Calculated properties

We ran PBEsol on Ta<sub>5</sub>Al in Cmmm (+0.75% uniaxial strain along [010]) and found that its density of states within about 0.2 eV of the Fermi level is 0.940 states/eV per atom, its energy relative to the unstrained cell is 0.489 meV/atom and its uniaxial stress, positive in tension is 1.244 GPa.

When Ga3InAs4 in P3m1 is calculated with PBEsol, the formation energy is -0.25 eV per atom.

When V2MoGe2 in P4/mbm is calculated with HSE06, the volume is 14.1 Å³ per atom.

When Cd2Zn2SeTe3 in P-4m2 is calculated with GW (G₀W₀@HSE06), the computed smallest direct gap is 1.944 eV and the median energy of the optical transitions is 5.610 eV.

When vacancy-ordered double perovskite cesium hexabromoplatinate in Fm-3m is calculated with MACE-MPA-0 (machine-learned potential), the shear modulus (Hill average) is 5.51 GPa, the Young's modulus (Hill average) is 13.85 GPa, the elastic constant C11 is 16.44 GPa, the elastic constant C12 is 6.03 GPa, the elastic constant C44 is 5.72 GPa and the Poisson's ratio (Hill average) is 0.257.

When Ti<sub>4</sub>GaC<sub>3</sub> MAX phase (-2% biaxial strain in the (0001) plane) is calculated with r2SCAN, the strain normal to the (0001) plane is 0.994 %.

When TaFeGa<sub>5</sub> in P4/mmm (-2.25% biaxial strain in the (001) plane, other dimensions held) is calculated with LDA, the energy relative to the unstrained cell is 15.91 meV/atom and the mean in-plane stress, positive in tension is -8.177 GPa.

We ran PBEsol+DMFT on Fe<sub>6</sub>In<sub>2</sub>N in P4/mmm and found that its largest lasting moment of a d shell in the paramagnet is 2.037 μB and its largest instantaneous moment of a d shell is 2.445 μB.

We ran r2SCAN on vanadium digermanide in P6<sub>2</sub>22 and found that its volume is 14.4 Å³ per atom.

We ran PET-OMAD-S (machine-learned potential) on InAlPSb in P-4m2 (on the lattice of GaAlPSb) and found that its shear modulus (Hill average) is 21.14 GPa, its Young's modulus (Hill average) is 58.93 GPa, its elastic constant C11 is 133.8 GPa, its elastic constant C12 is 62.27 GPa, its elastic constant C13 is 81.72 GPa and its elastic constant C33 is 110.8 GPa.

As measured, ScNi4In (F-43m) has a = 6.872 Å (MgCu4Sn type). When ScNi<sub>4</sub>In in F-43m is calculated with PBEsol, the density is 8.310 g/cm³, the mean distance to the nearest neighbour is 2.540 Å, the lattice constant a is 6.807 Å and the mean distance from the Sc site to its 16 nearest neighbours is 2.854 Å.

When CaMgGe in P-62m (+0.8% uniaxial strain along [0001]) is calculated with r2SCAN, the volume is 23.1 Å³ per atom.

When Li<sub>3</sub>NbS<sub>2</sub>Se<sub>2</sub> in Cc (Cc order with 53% unlike pairs) is calculated with PBEsol (remark: doubtful: a label or description may not fit the structure that was computed), the energy relative to the Cmm2 order is 0.729 meV/atom.

We ran WC on MnCu<sub>4</sub>ZnInGa in P4/mmm and found that its magnetic moment is 0.43 μB per atom.

When AgBiSiSe<sub>4</sub> in I-4 is calculated with r2SCAN, the hole mass (harmonic mean over directions) is 0.485 m_e.

When CuSnSb in F-43m is calculated with PET-OMAD-S (machine-learned potential), the lowest optical phonon at the zone centre (negative if imaginary) is 98.06 cm⁻¹.

We ran HSE06 on CoAl<sub>2</sub> in Fm-3m and found that its density of states within about 0.2 eV of the Fermi level is 0.470 states/eV per atom and its mean Fermi velocity is 7.838 10⁵ m/s.

We ran r2SCAN+rVV10 on Zr<sub>2</sub>TiCo<sub>3</sub>Cu<sub>6</sub> in Cmmm and found that its density of states within about 0.4 eV of the Fermi level is 0.374 states/eV per atom.

When MoPdNi2Ge2 in P4mm is calculated with MACE-MPA-0 (machine-learned potential) (remark: without LO-TO splitting), the highest zone-center phonon is 262 cm⁻¹.

We ran MACE-MPA-0 (machine-learned potential) on FeCoNi<sub>2</sub>B<sub>4</sub> in Pm (+3% uniaxial strain along [100]) and found that its volume is 7.9 Å³ per atom.

We ran r2SCAN on ordered Mg<sub>0.5</sub>Zn<sub>0.5</sub>Se in I-42d and found that its computed band gap is 2.59 eV.

We ran r2SCAN-L on Ca<sub>3</sub>RuS<sub>6</sub> in R-3c and found that its density of states within about 0.4 eV of the Fermi level is 0.674 states/eV per atom.

When Ba<sub>4</sub>BiO<sub>6</sub> in R-3c (+1.2% biaxial strain in the (10-10) plane) is calculated with MACE-MPA-0 (machine-learned potential), the volume is 20.1 Å³ per atom.

When monoclinic NiCo<sub>2</sub>Se<sub>4</sub> is calculated with PBEsol, the formation energy is -0.35 eV per atom.